compound  case  method  remark  result
the reaction HI* + O* → OH* + I* on Si-terminated hexagonal MoSi2(10-11)  -  harmonic transition-state theory on r2SCAN+rVV10//rev-vdW-DF2  the same calculation in rev-vdW-DF2 missed its lab check on barriers  log10 of the forward rate constant in s⁻¹ (200 °C, per site at unit coverages) 11.3; log10 of the forward rate constant in s⁻¹ (300 °C, per site at unit coverages) 11.5; log10 of the forward rate constant in s⁻¹ (400 °C, per site at unit coverages) 11.6
SiH$_3$OH* → SiH$_3$* + OH* on Mo(110)  -  harmonic transition-state theory on RPBE//rev-vdW-DF2  it probably has a faster way to split  log10 of the forward rate constant in s⁻¹ (200 °C) 5.1; log10 of the forward rate constant in s⁻¹ (300 °C) 6.4; log10 of the forward rate constant in s⁻¹ (400 °C) 7.3; log10 of the backward rate constant in s⁻¹ (300 °C, per site at unit coverages) 5.9; log10 of the reaction probability per collision from the gas (300 °C) 0.0
Ir(111): Ir(C$_2$H$_4$)$_2$(acac)* -> Ir(C$_2$H$_4$)$_2$* + acac*  acac: acetylacetonate  harmonic transition-state theory on rev-vdW-DF2  this method missed its lab check on barriers; it probably has a faster way to split; DFT didn't follow the whole path  log10 of the forward rate constant in s⁻¹ (200 °C) 8.9; log10 of the forward rate constant in s⁻¹ (300 °C) 9.6; log10 of the forward rate constant in s⁻¹ (400 °C) 10.2; log10 of the backward rate constant in s⁻¹ (300 °C, per site at unit coverages) 3.5; log10 of the reaction probability per collision from the gas (300 °C) 0.0
reaction Ru(tmm)(CO)3* → Ru(tmm)(CO)2* + CO* on Ru(0001)  tmm: trimethylenemethane  harmonic transition-state theory on r2SCAN+rVV10//rev-vdW-DF2  the same calculation in rev-vdW-DF2 missed its lab check on barriers; the saddle is mainly another motion than the bond's breaking  log10 of the forward rate constant in s⁻¹ (200 °C) 8.8; log10 of the forward rate constant in s⁻¹ (300 °C) 9.4; log10 of the forward rate constant in s⁻¹ (400 °C) 9.9; log10 of the backward rate constant in s⁻¹ (300 °C, per site at unit coverages) 2.0; log10 of the reaction probability per collision from the gas (300 °C) 0.0
the reaction Si3H8* → SiH3SiH2SiH2* + H* on Ni-terminated δ-Ni2Si(100) (axes b < a < c)  -  harmonic transition-state theory on r2SCAN+rVV10//rev-vdW-DF2  the same calculation in rev-vdW-DF2 missed its lab check on barriers; an adsorbate has partly split; the barrier may be too low, as DFT didn't follow the whole path; it probably has a faster way to split  log10 of the forward rate constant in s⁻¹ (200 °C) 13.0; log10 of the forward rate constant in s⁻¹ (300 °C) 13.1; log10 of the forward rate constant in s⁻¹ (400 °C) 13.1; log10 of the backward rate constant in s⁻¹ (300 °C, per site at unit coverages) 6.7
cyclo[CH$_2$CH$_2$CH$_2$CHCH]* ⟶ cyclo[CH$_2$CH$_2$CHCHCH]* + H* on NbSi$_2$(10-12) with Si termination  -  harmonic transition-state theory on optB88-vdW//rev-vdW-DF2  the same calculation in rev-vdW-DF2 missed its lab check on barriers; the barrier may be too low, as DFT didn't follow the whole path  log10 of the forward rate constant in s⁻¹ (200 °C) 5.2; log10 of the forward rate constant in s⁻¹ (300 °C) 6.6; log10 of the forward rate constant in s⁻¹ (400 °C) 7.5; log10 of the backward rate constant in s⁻¹ (300 °C, per site at unit coverages) 5.9; log10 of the reaction probability per collision from the gas (300 °C) -2.2
SiCl$_2$* → SiCl* + Cl* on Rh(111) already carrying 7.9 × 10¹⁴ CO/cm²  cell cross-section 1.01 nm^2  harmonic transition-state theory on r2SCAN+rVV10//rev-vdW-DF2  the same calculation in rev-vdW-DF2 missed its lab check on clean surfaces' barriers; the slab's lower magnetic state isn't used  log10 of the forward rate constant in s⁻¹ (200 °C) 8.2; log10 of the forward rate constant in s⁻¹ (300 °C) 9.0; log10 of the forward rate constant in s⁻¹ (400 °C) 9.5; log10 of the backward rate constant in s⁻¹ (300 °C, per site at unit coverages) 7.3
the reaction CCCC(CF2)O* → CCCC(CF)O* + F* on Al-terminated θ-CuAl2(001)  -  harmonic transition-state theory on optB88-vdW//rev-vdW-DF2  the same calculation in rev-vdW-DF2 missed its lab check on barriers  log10 of the forward rate constant in s⁻¹ (200 °C) 9.3; log10 of the forward rate constant in s⁻¹ (300 °C) 9.9; log10 of the forward rate constant in s⁻¹ (400 °C) 10.4
reaction TiI4* + Si* → TiI3* + SiI* on Si/Ti-terminated C54-TiSi2(131) (axes a < b < c)  -  harmonic transition-state theory on rev-vdW-DF2  this method missed its lab check on barriers; close to its periodic image, so may depend on the cell's size  log10 of the forward rate constant in s⁻¹ (200 °C, per site at unit coverages) 0.2; log10 of the forward rate constant in s⁻¹ (300 °C, per site at unit coverages) 2.3; log10 of the forward rate constant in s⁻¹ (400 °C, per site at unit coverages) 3.8
the reaction TaCp(CO)4* → TaCp(CO)3* + CO* on Si-terminated TaSi2(10-12)  -  harmonic transition-state theory on rev-vdW-DF2  this method missed its lab check on barriers; the surface itself rearranges; no saddle, and the path may rise further  log10 of the forward rate constant in s⁻¹ (200 °C) 9.6; log10 of the forward rate constant in s⁻¹ (300 °C) 10.0; log10 of the forward rate constant in s⁻¹ (400 °C) 10.2; log10 of the backward rate constant in s⁻¹ (300 °C, per site at unit coverages) -5.4
dissociation of adsorbed SiClN(CH$_3$)$_2$ into SiN(CH$_3$)$_2$* and Cl* on Si-terminated Mo$_5$Si$_3$(110)  -  harmonic transition-state theory on RPBE//rev-vdW-DF2  -  log10 of the forward rate constant in s⁻¹ (200 °C) 7.6; log10 of the forward rate constant in s⁻¹ (300 °C) 8.5; log10 of the forward rate constant in s⁻¹ (400 °C) 9.2; log10 of the backward rate constant in s⁻¹ (300 °C, per site at unit coverages) 4.0
reaction NiCp(NO)* → Ni(NO)* + (Cp)* on Ni/Si-terminated NiSi(111)  -  harmonic transition-state theory on RPBE//rev-vdW-DF2  DFT didn't follow the whole path  log10 of the forward rate constant in s⁻¹ (200 °C) -3.2; log10 of the forward rate constant in s⁻¹ (300 °C) -0.4; log10 of the forward rate constant in s⁻¹ (400 °C) 1.5; log10 of the backward rate constant in s⁻¹ (300 °C, per site at unit coverages) -5.2; log10 of the reaction probability per collision from the gas (300 °C) -6.7
SiF$_2$CH$_3$* ⟶ SiFCH$_3$* + F* at the Si-terminated (011) facet of RhSi (MnP structure type, lattice constants b < a < c)  -  harmonic transition-state theory on RPBE//rev-vdW-DF2  the saddle has no imaginary mode on a rigid slab  log10 of the forward rate constant in s⁻¹ (200 °C) 11.4; log10 of the forward rate constant in s⁻¹ (300 °C) 11.5; log10 of the forward rate constant in s⁻¹ (400 °C) 11.6; log10 of the backward rate constant in s⁻¹ (300 °C, per site at unit coverages) 6.9
dissociation of adsorbed CHNH into HCN* and H* on Si-terminated CoSi$_2$(111)  -  harmonic transition-state theory on optB88-vdW//rev-vdW-DF2  the same calculation in rev-vdW-DF2 missed its lab check on barriers  log10 of the forward rate constant in s⁻¹ (200 °C) 0.1; log10 of the forward rate constant in s⁻¹ (300 °C) 2.4; log10 of the forward rate constant in s⁻¹ (400 °C) 4.0; log10 of the backward rate constant in s⁻¹ (300 °C, per site at unit coverages) 3.0
elementary step cyclo-C6* → open-chain C6* over Al-terminated Al$_3$Ti(110)  chain-C6: a chain of bare carbon atoms, ring-C6: a ring of bare carbon atoms  harmonic transition-state theory on optB88-vdW//rev-vdW-DF2  the same calculation in rev-vdW-DF2 missed its lab check on barriers; the surface itself rearranges  log10 of the forward rate constant in s⁻¹ (200 °C) 3.0; log10 of the forward rate constant in s⁻¹ (300 °C) 4.9; log10 of the forward rate constant in s⁻¹ (400 °C) 6.2; log10 of the backward rate constant in s⁻¹ (300 °C) -0.1
W(110) surface reaction cyclo[CH$_2$CH$_2$CH$_2$CHCHCH]* → 1,3-cyclohexadiene* + H*  chd: 1,3-cyclohexadiene  harmonic transition-state theory on rev-vdW-DF2  this method missed its lab check on barriers  log10 of the forward rate constant in s⁻¹ (200 °C) 11.0; log10 of the forward rate constant in s⁻¹ (300 °C) 11.4; log10 of the forward rate constant in s⁻¹ (400 °C) 11.6; log10 of the backward rate constant in s⁻¹ (300 °C, per site at unit coverages) 6.0